Simulation summary

Task: estimate the rSCAN result for Mg3BeSe2Te2 (R3m).
Answer: m$_{h}$* (harmonic average over directions) 0.509 m0